DFT results

a single Al adatom on Rh(111) under 3% of biaxial compression; GGA-PBEsol; distance to the closest Rh atom at the transition state for the easiest surface hop 2.36 angstrom; height above the topmost atom of the clean surface at the saddle point of the lowest-barrier hop 1.94 angstrom; Bader partial charge at the lowest-barrier hop's transition state 1.13 e; size of the adatom's Hirshfeld spin moment at the activated state of the easiest hop 0.00 μB
Co monomer on a monolayer of Rh strained pseudomorphically to Ir(111); r²SCAN+rVV10 (remark: the added element's arrangement is assumed); distance to the closest Rh atom at the energetically most favorable site 2.42 angstrom; Δz from the clean surface's topmost atom, at the most stable binding site 1.82 angstrom; Bader charge at the preferred adsorption site 0.37 e; abs(μ_spin) on the adatom (Hirshfeld, lowest site) 2.34 μB; hcp−fcc hollow-site energy difference -0.036 eV